Computed values

When Mo$_4$Au (space group Fmmm) is calculated with EAM (force field), the wavenumber of the lowest-lying optical phonon at the Brillouin zone centre (negative if imaginary) is 40.04 1/cm.
When Ag$_5$NiSn$_2$ (space group R3m) is calculated with OFR2 (remark: doubtful: it includes the strain energy of another functional's geometry), the ΔH$_f$ is 0.06 eV/atom.
We ran DFT-HSE06 on Zr$_3$HfCN$_3$ (space group P4/mmm) and found that its DOS near E$_F$ (about ±0.2 eV) is 0.230 states/eV per atom.
We ran DFT-PBEsol on AuNiAl$_2$ (space group P3m1) and found that its ΔH$_f$ is -0.16 eV/atom.